- 4H SiC (0001) slab with one H on every top Si atom, recoil ejection of SiH from the surface, kick 50° from the outward normal at a random open azimuth to the group SiH as a whole, which has 3 Si-C bonds to the surface and whose Si lies 1.49 Å below the highest atom, 0.98 nm² cell at 0 K, one trajectory after a recoil of 14.91 eV: r2SCAN molecular dynamics outward z-displacement of SiH at time 105.82 fs 3.51 angstrom, outward z-displacement of SiH at time 150.53 fs 4.01 angstrom, outward z-displacement of SiH at time 213.66 fs 4.51 angstrom